First-principles data

## clean tungsten (110) surface, HfCl4 adsorbed on a full inhibitor layer of bis(dimethylamino)dimethylsilane (bound by SiMe2(NMe2)2 → SiC4H12N* + C2H6N*; 1.3 per nm²), 1.48 nm² cell, gas at 10 Pa
transition-state theory on rev-vdW-DF2//r2SCAN+rVV10 results
remark: not checked against measurements; it binds more strongly between the inhibitors; rates may be too high at low temperature; with estimated vibrations
common logarithm of the fraction of sites occupied by the intact molecule at equilibrium at 250 °C, disregarding reactions: -10.0

## a shorted capacitor of polar (Pca21) HfO2 (001) between C-ended TaC(111) electrodes, 8 cation planes thick, rock-salt TaC strained to fit the film, single domain, polarization counted from cubic fluorite, at the interface that the polarization points toward
r2SCAN+rVV10 results
remark: not checked against measurements; an electrode reconstructed; an interface reacted; the film reconstructed here
areal density of Hf(film)–Ta(electrode) contacts: 16.6 per nm²
closest Hf(film)···Ta(electrode) contact: 2.98 Å
average Hf(film)–Ta(electrode) contact distance: 3.61 Å

## gaseous GeHMe2Cl, name: chlorodimethylgermane
CCSD(T)//ωB97X-D3(BJ) results
remark: not checked against measurements
ionisation energy (vertical): 10.63 eV
adiabatic IE: 9.94 eV

## clean platinum (111) surface, reaction Mo(MeCp)(CO)2(NO) → C8H6MoNO3* + H* (by C-H scission; Mo(MeCp)(CO)2(NO) = dicarbonyl(methylcyclopentadienyl)(nitrosyl)molybdenum), 1.07 nm² cell, gas at 10 Pa
transition-state theory on rev-vdW-DF2//r2SCAN+rVV10 results
remark: this method missed its lab check on sticking probabilities; its electronic state is in doubt; with estimated vibrations
log10 of the forward rate constant from the adsorbed state (s⁻¹) at 250 °C: 5.1

## a-SiO<sub>2</sub> (4.1 OH/nm²), reaction O-H* + Ru(EtCp)2 → O-Ru(EtCp)* + EtCpH (Ru(EtCp)2 = bis(ethylcyclopentadienyl)ruthenium) at a full inhibitor layer of HCOOH (bound by HCOOH + OH* → CHO2* + H2O; 4.1 per nm²), less one molecule per cell,, 1.45 nm² cell, gas at 10 Pa
transition-state theory on r2SCAN+rVV10 results
remark: not checked against measurements; from a constrained structure, not a true saddle; one patch of a glass that a learned potential made; the slab has a lower form; with estimated vibrations
Arrhenius parameter E<sub>a</sub> for the rate constant from the adsorbed state at 250 °C: 2.86 eV
log10 of the forward prefactor in s⁻¹ at 250 °C, with the adsorbed state as the initial state: 11.1
log10 of the forward rate constant from the adsorbed state (s⁻¹) at 250 °C: -16.5
log10 of the back-reaction rate constant in s⁻¹ at 250 °C: 6.3
log10 of the reactive uptake coefficient at 250 °C: -27.4

## the aqueous cleavage of the Si-H bond of SiHF2-H by water, 3 further explicit waters, in pure water, associative path
DLPNO-CCSD(T)/CBS//B3LYP-D4 plus ωB97M-V/SMD solvation results
remark: this method missed its lab check
G(reactant complex) − G(separated reactants) at 25 °C: 25.9 kJ/mol
ΔG‡(TS1) vs. separated reactants (Si–O formation + H transfer, 25 °C): 59.3 kJ/mol
Gibbs free energy of TS2 (Si–H bond cleavage with H transfer) relative to the separated reactants at 25 °C: 76.0 kJ/mol
Gibbs free energy change from the separated reactants to the product complex at 25 °C: -80.5 kJ/mol

## H-precovered Si(001)-(2×1), reaction site excepted, with one Sb atom in the subsurface directly under the site, reaction Si2H6(g) → SiH3* + SiH3* (dissociative adsorption) at the two atoms of one dimer (bare Si and bare Si), 2.36 nm² cell
r2SCAN+rVV10 results
remark: not checked against measurements
adsorption energy before reaction, E(adsorbed) − E(separated): -0.41 eV
reaction energy from separated reactants to product: -1.72 eV

## rock salt GaN with Er on 4.17% of the cation sites, stress-free, one quasi-random Ga46Er2N48 cell
HSE06 on r2SCAN+rVV10 geometries results
remark: not checked against measurements; 4f levels left out
valence band offset relative to the wurtzite phase (anion-aligned): 0.27 eV
conduction-band offset relative to the wurtzite phase, aligned at the anions: -1.21 eV

## gaseous Hf(vinyl)(OMe)3, name: trimethoxo(vinyl)hafnium
ωB97M-V without VV10//ωB97X-D3(BJ) results
electric dipole moment: 1.92 D

## short-circuited Pd(001)/PbTiO<sub>3</sub>(001)/Pd(001) capacitor with a tetragonal P4mm film, 17 cation planes thick, ending in PbO, fcc Pd strained to fit the film, abrupt single-domain model, planes counted from the interface that the polarization points away from
r2SCAN+rVV10 results
remark: not checked against measurements
average Bader charge of the cations in cation plane 7: 1.43 e
average Bader charge of the cations in cation plane 8: 2.30 e
average Bader charge of the cations in cation plane 9: 1.43 e
average Bader charge of the cations in cation plane 10: 2.30 e
average Bader charge of the cations in cation plane 11: 1.43 e
average Bader charge of the cations in cation plane 12: 2.30 e

## CO<sub>2</sub> on the Si-terminated (110) surface of Mo<sub>3</sub>Si
rev-vdW-DF2 results
remark: this method missed its lab check on binding energies
ΔG<sub>ads</sub> (harmonic approximation, 200 °C, 10 Pa): 0.75 eV
ΔG<sub>ads</sub> (harmonic approximation, 300 °C, 10 Pa): 1.01 eV
ΔG<sub>ads</sub> (harmonic approximation, 400 °C, 10 Pa): 1.26 eV

## a free-standing (011) film of 8 cation layers cut from polar orthorhombic (Pca21) HfO2, polar axis c, with 2 × (F⁻ added on the positive face and O replaced by F on the negative face) per 37 Å² cell
r2SCAN+rVV10 results
remark: not checked against measurements; it may have no barrier to the lower form; only metastable; the k-mesh can miss a band edge
ionization energy at the positive polar face: 6.26 eV
IP (P⁻ surface): 5.90 eV
P+ surface electron affinity: 2.01 eV
electron affinity of the negative polar surface: 1.65 eV
calculated band gap (counting any surface states): 4.25 eV